Simulation summary

formula, case, method, remark, "infrared intensity (per cell, field normal to the surface) [km/mol]"
α-cristobalite SiO2(101) slab bearing 4.9 single silanols (≡Si-OH) per square nanometer of surface, "band of the O-H stretch of hydrogen-bonded OH bonded to In and Si (one mode per cell) at the reacting site after the step O-H* + InMe3 → O-InMe2* + CH4, simulation cell of 1.6 nm²", r²SCAN+rVV10, not checked against measurements; the product may have lower forms, 0.9
"Si(111), with one OH on each top Si atom", "band of the torsion of OH bonded to Si (mixed with the motion of the slab's own bonds; 6 modes per cell), 1.2 nm² cell", DFT-PBEsol, not checked against measurements; an idealized termination, 0.0
"β-Si3N4(0001) (NH2: 6.0 nm⁻², NH: 6.0 nm⁻²)", "band of the symmetric N-H stretch of weakly hydrogen-bonded NH2 bonded to Si (2 modes per cell) at the reacting site after the step Mo(CO)6 → Mo(CO)5* + CO, simulation cell of 1.5 nm²", rev-vdW-DF2, not checked against measurements; the product may have lower forms, 3.8